Simulation summary

Compound; Case; Method; Remark; Mean magnitude of the group velocity on the Fermi surface [10⁵ m/s]
moncheite (PtTe₂); (101̄0) biaxial strain, ε = -2%; LDA; doubtful; 5.503
L12 Pd₃Fe; -; r2SCAN; doubtful; 3.768